First-principles data

crystal, space group, case, method, remark, result
WMoRuNi, Pmm2, -, GGA-PBEsol, -, bulk modulus K 295 GPa
Al4N2AsSb, Pmm2, +2% biaxial strain in the (100) plane, optB88-vdW, -, average DOS within approximately ±0.2 eV of the Fermi level 0.218 states/eV per atom
TlVF₈, Amm2, -, PET-MAD-S 1.6 (machine-learned potential), -, Hill-averaged shear modulus GH 20.02 GPa; Young's modulus (Voigt–Reuss–Hill average) 52.93 GPa; ν_VRH 0.322; vL (polycrystal) 3.876 km/s; transverse elastic wave velocity in the polycrystal 1.988 km/s; Debye temperature from elastic constants 279.4 K
eta-Mn₃N₂, -, spin-restricted, AM05, -, average DOS within approximately ±0.4 eV of the Fermi level 1.607 states/eV per atom
Ta₃N₅, Cmcm, -, r²SCAN, -, effective mass of electrons 0.45 m0
NiVF6, R-3, -, GGA-PBEsol, not the ground state, V/N 12 A^3/atom
Sc₂MnCuC, P4/mmm, -, PBEsol+SOC, not the ground state, average DOS within approximately ±0.2 eV of the Fermi level 0.957 states/eV per atom; largest atomic spin magnetic moment 1.465 μB; maximum on-site orbital magnetic moment (absolute value) 0.025 μB
CuNb2Sb3, P-4m2, -, r²SCAN, -, average DOS within approximately ±0.2 eV of the Fermi level 0.551 states/eV per atom
BaSrAu₂S₂Cl₂, P4mm, -, HSE, -, calculated band-gap energy 1.6 eV
Ti₄AlC₂S, P6̄m2, -, PET-OMAD-S (machine-learned potential), -, lowest zone-center optical phonon frequency (negative if imaginary) 128.0 cm⁻¹
VMo4S4Se6, P3m1, on the lattice of VSn4S4Se6, DFT-LDA, -, calculated band-gap energy 0.0 eV
BaLa₂O₄, Cmcm, +0.75% [100] uniaxial strain, GGA-PBEsol, -, strain energy per atom 0.434 meV/atom; stress along the uniaxial loading direction (positive for tension) 1.180 GPa